Calculated properties

compound & space group & system & method & remark & result \\
\hline
rhombohedral CdAl$_4$As$_4$Se & #160 & - & r²SCAN & - & calculated widest gap near the Fermi level 1.939 eV; calculated gap between filled and empty levels 1.939 eV \\
monoclinic Hg$_4$SeS$_3$ & #8 & - & GGA-PBEsol & - & bulk modulus 57 GPa \\
rhombohedral Na$_4$BaAs$_2$ & #166 & neutral Ba$_{\mathrm{Na}}$ center (11-fold site), 28-atom cell, chemical potentials of the pure elements & r²SCAN & - & formation energy 0.33 eV \\
hexagonal Ni$_3$ZnSi$_2$ & #191 & Co$_{\mathrm{Ni}}$ center, 1 of 18 replaced & HSE06 & - & density of states within about 0.4 eV of the Fermi level 0.307 states/eV per atom \\
Zn6SSe5 & R3 & - & r²SCAN & - & lattice constant a 6.870 Å; lattice constant c 19.55 Å \\
rhombohedral MgBiO$_3$ & #148 & - & HISS+SOC & - & electron effective mass 0.62 m_e \\
cubic InNiBi & #216 & - & GGA-PBEsol & - & lowest optical phonon at the zone centre (negative if imaginary) 119.1 cm⁻¹ \\
tetragonal ScRh$_2$Ni & #123 & - & HSE06 & - & density of states within about 0.4 eV of the Fermi level 0.712 states/eV per atom \\
Ga2GeO5 & C2/c & - & r²SCAN & - & calculated band gap 3.35 eV \\
hexagonal NiCu$_{15}$ & #187 & - & r²SCAN & - & density of states within about 0.4 eV of the Fermi level 0.352 states/eV per atom \\
ilmenite-type NaMnCl$_3$ (10$\bar{1}$1) & - & 10.8 Å thick & GGA-PBEsol & - & ionization potential 5.20 eV \\
In4AlP4Sb & Imm2 & neutral Sb-on-P antisite (site 4 of 4), 30-atom cell, from the pure elements & HSE06 & doubtful: it includes the strain energy of another functional's geometry & formation energy 0.66 eV \\
Pd2GeSi & P4mm & - & HISS & - & calculated band gap 0.00 eV \\
Sr2NiGe & R3m & - & MACE-MPA-0 (machine-learned potential) & - & volume 31.0 Å³/atom \\
rhombohedral Ge$_5$SSe$_3$Te & #160 & Ga$_{\mathrm{Ge}}$ center (next to 3 S), 1 of 20 replaced & optB86b-vdW & doubtful: it includes the strain energy of another functional's geometry & substitution energy -0.04 eV \\
tetragonal Sr$_2$ZnGa$_4$Al$_3$ & #115 & neutral V$_{\mathrm{Ga}}$ center (site 3 of 3), 30-atom supercell & r²SCAN & - & density of states within about 0.4 eV of the Fermi level 0.265 states/eV per atom \\